{"compound": "aqueous cleavage of the Si-O bond of Si(C(CH3)3)(OH)2-OSiH3 (a cluster model of a low-k film or a silane's monolayer) by water", "system": "microsolvated by 3 additional waters, in pure water, associative channel", "method": "PBE0-D3(BJ)/SMD//B3LYP-D4", "remark": "this method missed its lab check; the change with temperature is unreliable", "log10 k (Eyring, per bond, k in s⁻¹, 80 °C, pure water)": -5.8, "log10 k (Eyring, per bond, k in s⁻¹, 160 °C, pure water)": -4.2}
{"compound": "wurtzite-phase Al0.67Sc0.33N (0001) layer between two grounded Ru-terminated RuAl (001) contacts", "system": "8 cation planes thick, ordered alloy with zigzag chains of the rarer cation, CsCl-type RuAl strained to fit the film, abrupt single-domain model, polarized from bottom to top, with one N moved from the film's outermost layer into the electrode at the top interface, one per 83 Å², neutral cell, planes counted from the interface that the polarization points away from", "method": "r2SCAN+rVV10", "remark": "not checked against measurements; the electrode is strained by up to 5.5%", "out-of-plane polar shift between the cation and anion sublattices at cation layer 1 [Å]": 0.45, "out-of-plane polar shift between the cation and anion sublattices at cation layer 2 [Å]": 0.46, "out-of-plane polar shift between the cation and anion sublattices at cation layer 3 [Å]": 0.46, "out-of-plane polar shift between the cation and anion sublattices at cation layer 4 [Å]": 0.46, "out-of-plane polar shift between the cation and anion sublattices at cation layer 5 [Å]": 0.46, "out-of-plane polar shift between the cation and anion sublattices at cation layer 6 [Å]": 0.46}
{"compound": "Ni2Si", "space_group": "Pnma", "system": "vacancy-mediated vanadium diffusion, Ni-substitutional, in a pair with V_Ni, axes chosen so that c > a > b, rich limits at Δμ_i = 0 or zero vacancy formation energy, whichever is reached first, without other compounds", "method": "PBEsol on r2SCAN geometries", "remark": "the same calculation in r2SCAN missed its lab check; diffusion in real samples may be far faster", "activation energy of diffusion with equilibrium vacancies, Ni-rich [eV]": 2.69, "activation energy of diffusion with equilibrium vacancies, Si-rich [eV]": 1.76}
{"compound": "4H-SiC", "space_group": "P63mc", "system": "Ti_{Si}-O_{C} associate, 4H polytype, charge +1, spin 1/2, on the hexagonal site of C and the quasi-cubic site of Si, about Cs symmetry, nucleus: C with 3 Si at 1.85 to 1.86 Å and 1 Ti at 2.14 Å, 2.14 Å from the atom with the most spin", "method": "HSE", "principal ¹³C hyperfine coupling constant of smallest magnitude [MHz]": -15.2, "¹³C hyperfine tensor eigenvalue with the second-largest absolute value [MHz]": -16.3, "¹³C hyperfine principal value A_zz (largest in magnitude) [MHz]": -18.2, "core-polarization contribution to the ¹³C isotropic hyperfine coupling constant [MHz]": 1.44}
{"compound": "Al(C2H5)3F + RuF4 → Al(C2H5)2F + Ru(C2H5)F4 reaction with all species adsorbed on Al/Ru-terminated RuAl(110)", "method": "optB88-vdW//rev-vdW-DF2", "remark": "the same calculation in rev-vdW-DF2 missed its lab check; a bond is so stretched that an adsorbate may be little more than its pieces; the barrier may be far too high, as the path may not begin at the reactant's lowest pose; the path's real top is probably higher; only an estimate, as no saddle converged; further bonds break past the saddle", "barrier height from the separately adsorbed reactants [eV]": 1.87}
{"compound": "single Ge atom adsorbed on clean GaN(10-10)", "method": "transition-state theory on r2SCAN+rVV10", "remark": "this method missed its lab check on barriers; a lower site may have been missed; the adatom is metastable, as it's lower once it enters or rearranges the surface; assumes that the spin changes freely along the path", "hop frequency per pathway in the easiest direction at 25 °C [s⁻¹]": 53000, "hop frequency per pathway in the easiest direction at 100 °C [s⁻¹]": 2.1e+06, "hop frequency per pathway in the easiest direction at 250 °C [s⁻¹]": 1.3e+08, "hop frequency per pathway in the easiest direction at 400 °C [s⁻¹]": 1.3e+09}
{"compound": "non-crystalline In-Ga oxide of metal composition In:Ga = 1:2", "system": "Ga atom (bonded to 4 O; 3.74 Å from the defect) at interstitial H (charge +1; as a hydroxyl; nearest metals Ga at 2.5 Å, In at 2.9 Å, In at 2.9 Å, Ga at 3.0 Å and Ga at 3.2 Å)", "method": "LAK on r2SCAN geometries", "remark": "such values missed their lab check; a learned potential made the glass; the structure isn't a minimum in HSE06", "quadrupole interaction constant C_Q of the ⁷¹Ga nucleus [MHz]": -12.5}
{"compound": "substitutional Ga on the As site near the interface of HfO2 on GaAs(110)", "system": "interface 1, upper (110) surface of GaAs adjoining HfO2: site 7.3 Å within GaAs, bonded to 4 Ga", "method": "HSE", "remark": "one site in one model", "net spin magnetic moment in charge state +2 [μ_B]": 0.00, "minimum bond length at the Ga atom (Ga–Ga bond), charge state +2 [Å]": 2.428, "IAO charge of the Ga atom, charge state +2 [e]": 0.15}
{"compound": "amorphous In-Zn oxide (In:Zn = 5:1)", "system": "In atom (bonded to 5 O; 2.43 Å from the defect) at an O vacancy with one H 3.7 Å away (charge -1; as H on metal; the missing O was bonded to 3 In; the metals nearest to the vacant site are In at 1.9 Å, In at 2.0 Å, In at 2.4 Å, In at 2.7 Å and Zn at 4.0 Å)", "method": "r²SCAN", "remark": "not checked against measurements; a learned potential made the glass; the structure isn't a minimum in HSE06; it may ionize in a larger cell; metals trap two of the electrons, and in HSE06 such forms are almost never as stable as charge +1; without the cell's charged background, about 0.2 eV higher per unit of positive charge; with the core hole its sign may differ", "initial-state indium 1s core-electron binding energy minus its mean value in the film without defects [eV]": 0.35, "initial-state ΔBE(In 1s) vs. the same atom without the defect [eV]": 0.08}
{"compound": "Ni2Al3", "space_group": "P-3m1", "system": "vacancy-mediated Hf diffusion, starting from an Hf_Ni–V_Ni pair, whose minimum-energy arrangement puts Hf on the Al sublattice", "method": "RPBE on r2SCAN geometries", "remark": "not checked against measurements; an upper bound; activation energies built on it missed their lab check", "activation energy for migration within the (001) plane [eV]": 2.12, "upper bound on the barrier to 3D long-range migration, E_m [eV]": 2.27, "E_saddle,max (solute hops) − E_min (solute–vacancy pair) [eV]": 1.54}
{"compound": "pristine Cu(111)", "system": "Cl atom (bonded to 3 Cu of the surface) of reacted WO2Cl2 (split into ClO2W (on Cu) and Cl (on Cu)), surface concentration Γ = 1.14 nm⁻²", "method": "r2SCAN ΔSCF on r2SCAN+rVV10 geometries", "remark": "its lab check passed, but had no case like this; other products may be lower", "Cl 2p3/2 core-level binding energy (CLBE, Fermi-level reference, aligned to one measured peak) [eV]": 198.29}
{"compound": "W substituted for Al at the metastable coincidence heterointerface between (110)-oriented RuAl and O-terminated (0001)-oriented α-quartz SiO2", "system": "1.26 nm² of interface per solute atom, surface cell ratio 10:6, relative rotation 0°, residual SiO2 strain 1.1% / -1%", "method": "r²SCAN", "remark": "not checked against measurements; an idealized interface, with no sites tried inside the SiO2; the partner has distorted; the clean interface may be only metastable; may not be fully relaxed; the host has moments that may be an artifact; the interface was relaxed in a higher electronic state", "E_seg,min (from a substitutional site in bulk RuAl, negative if bound) [eV]": 0.41}
{"compound": "bare Mo(110) surface", "system": "band of the in-plane vibration of H bonded to three Mo (mixed with the up-and-down vibration of H bonded to three Mo; the lower in wavenumber of 2 such; one mode per cell) at the reacting site before the step NMe2* + H* → HNMe2 (earlier: HNMe2 dissociates at a bond to H), lateral cell size 1.1 nm²", "method": "r2SCAN+rVV10", "proportion of the band due to the named motion [%]": 76}
{"compound": "amorphous In-Ga-Zn-O (In:Ga:Zn = 2:1:1)", "system": "O atom (bonded to 3 In and 1 Zn; 3.08 Å from the defect) at interstitial H (charge -1; as H on metal; nearest metals In at 1.8 Å, In at 2.7 Å, Zn at 2.8 Å, Zn at 2.9 Å and Zn at 3.5 Å)", "method": "LAK on r2SCAN geometries", "remark": "such values missed their lab check; a learned potential made the glass; usually not the lowest form at this charge", "C_Q(¹⁷O) [MHz]": -1.39}
{"compound": "Bi_2 cluster on uncovered β-Si3N4(0001)", "system": "most favorable stacked or standing-up configuration", "method": "r2SCAN+rVV10", "remark": "the surface is metastable, as it has a lower form", "smallest Bi-Bi separation within the cluster [Å]": 2.63, "min. distance to a surface nitrogen atom [Å]": 2.51, "cluster net charge from Bader analysis [e]": 0.26, "sum of the Hirshfeld spin moments of the cluster atoms [μ_B]": 0.0, "cluster/support interaction energy with the isolated cluster kept at its adsorbed geometry (positive for attraction) [eV]": 1.30}
{"compound": "fluorine-on-oxygen substitutional defect in amorphous indium-gallium-zinc oxide (In:Ga:Zn molar ratio of 1:3:6)", "system": "parent site O, CN = 4: Ga 1.83 Å, Zn 1.94 Å, Zn 1.94 Å, Zn 2.40 Å, Fermi level: CBM, references: ½F2, ½O2", "method": "HISS", "remark": "a learned potential made the glass; not checked against measurements; one site in one model", "defect formation energy E^f[X^q] for q = +1 [eV]": -0.17}